Simulation summary

## an isolated pair of neutral Li and Ne atoms, lowest electronic state found, relative to the separate atoms
scalar-relativistic Hartree-Fock results
remark: not checked against measurements
interaction energy ΔE_int at 1.2 Å: 3.543 eV
interaction energy ΔE_int at 1.3 Å: 2.187 eV
interaction energy ΔE_int at 1.4 Å: 1.385 eV
interaction energy ΔE_int at 1.5 Å: 0.913 eV
interaction energy ΔE_int at 1.6 Å: 0.636 eV
interaction energy ΔE_int at 1.8 Å: 0.374 eV

## scission of surface-bound P2 to 2 surface-bound P atoms on the Al/Sc termination of Al3Sc(111)
r²SCAN+rVV10//rev-vdW-DF2 results
remark: not checked against measurements
energy of reaction with all species adsorbed separately: -0.92 eV

## N(CH3)2 adsorbed on N/Ti-terminated TiN(100)
rev-vdW-DF2 results
q_Bader(ads): -0.51 e
work function shift on adsorption at 1 adsorbate per 1.07 nm²: 0.06 eV
highest harmonic wavenumber of the adsorbate: 2918 cm^-1

## reaction Pt(cod)* → Pt(cyclo[CH2CH2CHCHCH2CHCHCH])* + H* on Si-terminated PtSi(011) (axes b < a < c), cod: 1,5-cyclooctadiene
rev-vdW-DF2 results
d(C–H) at the transition state for the bond being cleaved: 1.59 Å
rigid-slab imaginary frequency at the first-order saddle point, given as a positive number: 747 cm^-1
net Bader charge of the adsorbate at the transition state: -1.01 e
ZPE correction to the forward barrier: -0.19 eV

## alpha-quartz SiO2 (space group P3221), Gd_{Si}
r²SCAN results
number of unpaired non-4f electrons (q = +3): 0.0
number of unpaired non-4f electrons (q = +2): 1
number of unpaired non-4f electrons (q = +1): 0.0
number of unpaired non-4f electrons (q = 0): 1
number of unpaired non-4f electrons (q = -1): 0.0

## clean Si(100)-p(2×2) with buckled dimers, C atom (bonded to 2 O and C, and to Si of the surface) of intact adsorbed CF3COOH, adsorbed at an areal density of 0.85/nm²
r²SCAN+rVV10 results
remark: at best metastable, as a reacted form is lower
minimum bond distance r_min(C–O): 1.39 Å
longest C–O bond: 1.42 Å
d(C–C): 1.53 Å
adsorbate–surface C–Si bond length: 1.99 Å
height relative to the topmost heavy atom of the surface before adsorption: 1.4 Å

## clean C54-TiSi2(001) slab, C atom (bonded to 3 C, and to Ti of the surface) of intact adsorbed Pt(MeCp)Me3, adsorbed at an areal density of 0.64/nm²
r²SCAN ΔSCF on r²SCAN+rVV10 geometries results
remark: not checked against measurements; the thin slab distorts; the surface is metastable, as it has a lower form; partly dissociated, with a bond stretched by over 18%; at best metastable, as a reacted form is lower
core-level C 1s binding-energy shift (relative to C bonded to 3 C and Pt in gaseous Pt(MeCp)Me3, after adding the adsorbate-free surface's work function): -2.44 eV
initial-state part of the C 1s shift (relative to C bonded to 3 C and Pt in gaseous Pt(MeCp)Me3, after adding the adsorbate-free surface's work function): 0.20 eV
final-state (screening) part of the C 1s shift (relative to C bonded to 3 C and Pt in gaseous Pt(MeCp)Me3, after adding the adsorbate-free surface's work function): -2.64 eV

## wurtzite AlN, B_{Al}–H_{i} pair, Cs-symmetric defect, net charge -1
HSE06 at r²SCAN's lattice results
B–H bond length at the defect: 1.218 Å

## amorphous In-Ga-Zn oxide (In:Ga:Zn = 3:1:2), In atom (bonded to 6 O; 3.80 Å from the defect) at an O vacancy holding two H (charge +2; as one H on metal and a hydroxyl; the missing O was bonded to 2 In, 1 Ga and 1 Zn; nearest metals In at 2.0 Å, In at 2.2 Å, Ga at 2.2 Å, Zn at 2.9 Å and Ga at 3.4 Å)
HSE06 on r²SCAN geometries results
remark: such values missed their lab check, which had only other elements; a learned potential made the glass; the sign means little, as η is near 1
¹¹⁵In quadrupolar coupling constant C_Q: 400 MHz

## MoCl3(NH2)⁺ formation from gas-phase MoCl4(NH2) (e⁻ + MoCl4(NH2) → MoCl3(NH2)⁺ + Cl + 2e⁻)
PBE0-D3(BJ)//ωB97X-D3(BJ) results
remark: not checked against measurements
thermochemical threshold Eth(0 K): 10.47 eV

## C_ad on the (100) face of Pd, 1.6 C atoms per nm², energetically preferred site
rev-vdW-DF2 results
height of C relative to the top atomic plane of the clean surface: 0.12 Å
distance from the carbon atom to its nearest palladium neighbor: 2.00 Å
Bader charge on C: -0.30 e

## *CH3CH2C(O)CCCHCHCH + *O → *CH3CH2C(O)CCCHCHC + *OH on Mo(321)
rev-vdW-DF2 results
remark: this method missed its lab check
reaction barrier referenced to the separately adsorbed reactants: 1.39 eV

## hydroxylated monoclinic HfO2(-111), with 2.3 terminal OH and 2.3 bridging OH per nm², O atom (in C6H18HfN3O3; bonded to C, O and Hf) of the adsorbed product of the step O-Hf(NMe2)3* + O3 → O-Hf(NMe2)2(NMeCH2-OOOH)* (earlier: Hf(NMe2)4 binds at O-H and loses NMe2 as HNMe2), coverage 0.76 per nm²
r²SCAN on r²SCAN+rVV10 geometries results
remark: the product may have lower forms; less sure, as electrons probably drifted into a level that the hole pulls down
Bader charge on O in the core-hole state, including the charge of the hole: -0.45 e
extra electrons in the adsorbate's Bader volumes with the core hole relative to the ground state (overestimate of charge transfer): 0.19

## amorphous In-Ga-Zn oxide (In:Ga:Zn = 2:3:1), Ga atom (with a share of the trapped electrons; neighbours O at 1.83, 1.87 and 1.90 Å; nearest metal Ga at 2.59 Å; 1.48 Å from the defect) at an O vacancy (charge 0; the missing O was bonded to 1 In and 2 Ga; nearest metals Ga at 1.5 Å, Ga at 1.5 Å, In at 2.3 Å, Ga at 2.7 Å and Ga at 3.5 Å)
r²SCAN results
remark: a learned potential made the glass
defect-induced increase in the s-electron population of the atom's sphere: 0.06

## H_i near the SiO2/Si0.75Ge0.25(110) interface, Si0.75Ge0.25 strained to Si, Si0.75Ge0.25, 0.6 Å from interface 2, bonding to Si: 2 at charge +1, 1 at charge -1
HISS results
remark: one site in one model; shallow levels aren't counted
charge state with minimum formation energy at the Si0.75Ge0.25 VBM: 1 e
lowest-energy charge state with the Fermi level at the Si0.75Ge0.25 CBM: -1 e

## ionizing electron–CoF(OH) collision in the gas phase that yields the CoF cation, a neutral OH fragment and 2 free electrons
B2GP-PLYP-D3(BJ)//ωB97X-D3(BJ) results
remark: not checked against measurements; an electronic state is unsure
thermochemical threshold Eth(0 K): 12.88 eV

## gas-phase reaction Al(N(CH3)2)F2 → Al(CH3N)F2 + CH3
r²SCAN+rVV10//PBE0-D3(BJ) results
remark: not checked against measurements
reaction enthalpy at 298 K: 339.4 kJ/mol

## amorphous In-Ga-Zn-O (In:Ga:Zn = 4:1:1), H atom (of a hydroxyl; nearest O at 0.973 and 2.50 Å; its O has In at 2.12 Å (which has 6 O), Zn at 2.13 Å (5 O), In at 2.31 Å (6 O)) at interstitial H (charge -1; as a hydroxyl; nearest metals In at 2.5 Å, Zn at 2.6 Å, In at 2.7 Å, In at 2.7 Å and In at 3.0 Å)
HSE06 on r²SCAN geometries results
remark: such values missed their lab check, which had only other elements; a learned potential made the glass; it may ionize in a larger cell; metals trap two of the electrons, and in HSE06 such forms are almost never as stable as charge +1
²H NMR quadrupolar coupling parameter C_Q: 0.276 MHz
quadrupolar asymmetry: 0.05

## an isolated pair of neutral Br and W atoms, lowest electronic state found, relative to the separate atoms
scalar-relativistic CCSD(T) results
remark: not checked against measurements; lacks spin-orbit coupling, which matters here
interaction energy ΔE_int at 1.8 Å: 2.800 eV
interaction energy ΔE_int at 2 Å: -1.411 eV
interaction energy ΔE_int at 2.2 Å: -3.168 eV

## reaction [HfCl(OH)(H2O)6]²⁺ ⇌ [HfCl(OH)2(H2O)4]⁺ + H2O + H⁺ in aqueous solution
LC-ωPBE-D3(BJ)/SMD//B3LYP-D4 with no outer waters and a literature proton hydration energy results
remark: the same calculation in ωB97M-V/SMD missed its lab check; the method's mean absolute error on like measurements is 4.1 log units
acid ionization constant (pK_a) at 25 °C: -1.6

## amorphous In-Ga-Zn-O (In:Ga:Zn = 5:1:6), In atom (bonded to 5 O; 3.98 Å from the defect) (the lower in shift of 2 such) at an O vacancy holding two H (charge 0; as two H on metals; the missing O was bonded to 3 In; nearest metals In at 2.0 Å, In at 2.4 Å, In at 2.5 Å, In at 2.6 Å and In at 3.1 Å)
r²SCAN results
remark: not checked against measurements; a learned potential made the glass; includes a lasting rearrangement of the glass; with the core hole its sign may differ
initial-state In 1s core-level binding energy shift relative to the In average in the defect-free film: -0.03 eV
initial-state contribution to the In 1s binding energy shift, referenced to the same atom with no defect present: -0.07 eV

## 4H-SiC (space group P63mc), V_{C}–V_{Si} pair, hk configuration, C(h) and Si(k) sites, total magnetic moment 0 μ_B for q = -2 and 1 μ_B for q = -3
HISS results
remark: such barriers missed their lab check, and real ones can be far lower
electron capture barrier Eb (classical, CCD, initial charge state q = -2): 0.03 eV
Marcus barrier for conduction-band electron capture by the -2 charge state: 0.03 eV

## wurtzite GaN, N_{i}–N_{i} pair, charge +2, Cs symmetry, atom: one of the defect's two N, with 2 N and 1 Ga as neighbours
r²SCAN results
remark: the defect has a further local mode, which wasn't calculated
Einstein wavenumber ν̃_E in the stiffest direction with the remaining atoms held fixed: 1085 cm^-1
middle principal Einstein frequency of the atom with the rest of the lattice held fixed: 972 cm^-1
lowest vibrational wavenumber from the single-atom partial Hessian (all other atoms frozen): 426 cm^-1

## HfCl4 adsorbed on hydroxylated bixbyite In2O3(111), with 3.4 bridging OH per nm², coverage 0.56 per nm², intact
r²SCAN+rVV10 results
remark: at best metastable, as a reacted form is lower in r2SCAN+rVV10; a bond of the surface opens
total Bader charge summed over the adsorbate atoms, net of nuclear charge: -0.14 e
vacuum-level change caused by the adsorbate: 1.19 eV